DFT results

NbMo (R-3m) was studied in DFT (r2SCAN), where its D_calc equals 9.118 g/cm^3, its average nearest-neighbor distance ⟨dNN⟩ equals 2.731 Å, its lattice parameter a equals 3.104 Å, its cell length c equals 12.36 Å and its shortest interatomic distance involving Mo equals 2.731 Å.

Within DFT (r2SCAN), ZrCoBi (F-43m) (+3% (110) biaxial strain) is found to have a D_calc of 9.729 g/cm^3, an average nearest-neighbor distance ⟨dNN⟩ of 2.664 Å, a d_min(Bi–first shell) of 2.687 Å, a longest Bi–neighbour distance in the first coordination sphere of 2.737 Å and an out-of-plane strain ε⊥ for the (110) orientation of -2.322 %.

Within DFT-PBE, Cu3PdN (Pm-3m) (-1.5% (110) biaxial strain) is found to have a D_calc of 8.901 g/cm^3, an average nearest-neighbor distance ⟨dNN⟩ of 2.087 Å, a d_min(N–first shell) of 1.916 Å, a longest N–neighbour distance in the first coordination sphere of 1.946 Å and an out-of-plane strain ε⊥ for the (110) orientation of 1.650 %.

Within DFT-PBE, Hf4NbC5 (R-3m) is found to have a D_calc of 11.70 g/cm^3, an average nearest-neighbor distance ⟨dNN⟩ of 2.298 Å, a lattice parameter a of 3.264 Å, a cell length c of 40.00 Å and an average of the 6 shortest interatomic distances from the Hf site of 2.318 Å.

Within DFT (r2SCAN), Ca2YNbO6 (Cc) is found to have a D_calc of 4.038 g/cm^3, an average nearest-neighbor distance ⟨dNN⟩ of 2.067 Å, a lattice parameter a of 12.17 Å, a b-axis length of 8.124 Å, a cell length c of 6.169 Å and a lattice parameter β (conventional cell) of 105.2 °.

Within PBE+D3(BJ), TaWS2Se2 (P-6m2) is found to have a D_calc of 8.427 g/cm^3, an average nearest-neighbor distance ⟨dNN⟩ of 2.501 Å, a lattice parameter a of 3.290 Å, a cell length c of 12.33 Å and an average of the 6 shortest interatomic distances from the W site of 2.537 Å.

Within DFT (r2SCAN), Zr2GeO6 (I4/mmm) is found to have a D_calc of 6.212 g/cm^3, an average nearest-neighbor distance ⟨dNN⟩ of 2.152 Å, a lattice parameter a of 3.534 Å, a cell length c of 15.03 Å and an average of the 8 shortest interatomic distances from the Ge site of 2.128 Å.

Within DFT-PBEsol, Zr2FeAu3 (R-3m) (remark: doubtful) is found to have a D_calc of 13.31 g/cm^3, an average nearest-neighbor distance ⟨dNN⟩ of 2.749 Å, a lattice parameter a of 5.297 Å, a cell length c of 12.78 Å and an average of the 12 shortest interatomic distances from the Au site of 2.865 Å.

GdPt2Si2 (I4/mmm) was studied in DFT-PBEsol, where its D_calc equals 11.85 g/cm^3, its average nearest-neighbor distance ⟨dNN⟩ equals 2.540 Å, its lattice parameter a equals 4.131 Å, its cell length c equals 9.919 Å and its average of the 16 shortest interatomic distances from the Gd site equals 3.186 Å.

In2GaAlS6 (R3) was studied in DFT-PBE, where its D_calc equals 4.233 g/cm^3, its average nearest-neighbor distance ⟨dNN⟩ equals 2.441 Å, its lattice parameter a equals 6.408 Å, its cell length c equals 17.17 Å and its average of the 4 shortest interatomic distances from the S site equals 2.568 Å.

Within DFT-PBE, LaLuAl2O6 (P4/mmm) is found to have a D_calc of 7.336 g/cm^3, an average nearest-neighbor distance ⟨dNN⟩ of 2.023 Å, a lattice parameter a of 5.304 Å, a cell length c of 3.733 Å and an average of the 12 shortest interatomic distances from the Lu site of 2.625 Å.

Within DFT-PBEsol, IrAg (Cmmm) is found to have a D_calc of 16.23 g/cm^3, an average nearest-neighbor distance ⟨dNN⟩ of 2.703 Å, a lattice parameter a of 2.724 Å, a b-axis length of 4.670 Å, a cell length c of 4.828 Å and an average of the 10 shortest interatomic distances from the Ir site of 2.735 Å.

MnTiN2 (P6_3/mmc) was studied in DFT-PBEsol (remark: not the ground state), where its D_calc equals 6.244 g/cm^3, its average nearest-neighbor distance ⟨dNN⟩ equals 2.034 Å, its lattice parameter a equals 2.889 Å, its cell length c equals 9.623 Å and its average of the 6 shortest interatomic distances from the Mn site equals 2.010 Å.

Ta2VTiSi4 (Pmm2) was studied in DFT (r2SCAN), where its D_calc equals 7.986 g/cm^3, its average nearest-neighbor distance ⟨dNN⟩ equals 2.583 Å, its lattice parameter a equals 3.031 Å, its b-axis length equals 8.037 Å, its cell length c equals 4.891 Å and its average of the 6 shortest interatomic distances from the V site equals 2.550 Å.

Within DFT (r2SCAN), Mg14CdSb (P-6m2) is found to have a D_calc of 2.685 g/cm^3, an average nearest-neighbor distance ⟨dNN⟩ of 3.125 Å and an average of the 12 shortest interatomic distances from the Cd site of 3.147 Å.

Ca2AuGe (Amm2) was studied in DFT-PBEsol, where its D_calc equals 5.996 g/cm^3, its average nearest-neighbor distance ⟨dNN⟩ equals 2.910 Å, its lattice parameter a equals 4.514 Å, its b-axis length equals 3.874 Å, its cell length c equals 11.08 Å and its average of the 9 shortest interatomic distances from the Au site equals 3.016 Å.

Within DFT-PBEsol, BaSnN2C2S2Cl2 (Pm) is found to have a D_calc of 3.452 g/cm^3, an average nearest-neighbor distance ⟨dNN⟩ of 1.900 Å, a lattice parameter a of 5.779 Å, a b-axis length of 4.342 Å, a cell length c of 8.634 Å and a lattice parameter β (conventional cell) of 100.3 °.

TiSTe (P-3m1) was studied in PBE+D3(BJ), where its D_calc equals 5.157 g/cm^3, its average nearest-neighbor distance ⟨dNN⟩ equals 2.534 Å, its lattice parameter a equals 3.483 Å, its cell length c equals 12.72 Å and its average of the 6 shortest interatomic distances from the Ti site equals 2.604 Å.

Experiment gives MgCl2 (R-3m) a density of 2.316 g/cm³ (293 K) and a = 3.632, c = 17.795 Å. α-anhydrous magnesium chloride was studied in rVV10, where its D_calc equals 2.351 g/cm^3, its average nearest-neighbor distance ⟨dNN⟩ equals 2.522 Å, its lattice parameter a equals 3.658 Å, its cell length c equals 17.41 Å and its average of the 6 shortest interatomic distances from the Mg site equals 2.522 Å.

CuGa2Al3O8 (P1) was studied in DFT-PBE, where its D_calc equals 4.739 g/cm^3, its average nearest-neighbor distance ⟨dNN⟩ equals 1.863 Å, its lattice parameter a equals 3.102 Å, its b-axis length equals 5.453 Å, its cell length c equals 8.681 Å and its average of the 6 shortest interatomic distances from the Ga site equals 2.064 Å.

Sr3Mn2O5Br2 (I4/mmm) was studied in DFT-PBEsol, where its D_calc equals 5.185 g/cm^3, its average nearest-neighbor distance ⟨dNN⟩ equals 2.299 Å, its lattice parameter a equals 3.930 Å, its cell length c equals 25.41 Å and its average of the 5 shortest interatomic distances from the Mn site equals 1.957 Å.

TiV3O6 (R3) was studied in DFT-PBEsol, where its D_calc equals 5.090 g/cm^3, its average nearest-neighbor distance ⟨dNN⟩ equals 1.950 Å, its lattice parameter a equals 4.889 Å, its cell length c equals 14.03 Å and its average of the 6 shortest interatomic distances from the V site equals 1.997 Å.

germanous oxide (Cmce) was studied in r²SCAN+rVV10, where its D_calc equals 5.037 g/cm^3, its average nearest-neighbor distance ⟨dNN⟩ equals 1.933 Å, its lattice parameter a equals 4.445 Å, its b-axis length equals 4.736 Å, its cell length c equals 11.10 Å and its average of the 4 shortest interatomic distances from the Ge site equals 2.143 Å.

Zn2PF (P-6m2) was studied in r²SCAN+D3(BJ), where its D_calc equals 4.570 g/cm^3, its average nearest-neighbor distance ⟨dNN⟩ equals 2.328 Å, its lattice parameter a equals 4.035 Å, its cell length c equals 4.657 Å and its average of the 3 shortest interatomic distances from the F site equals 2.329 Å.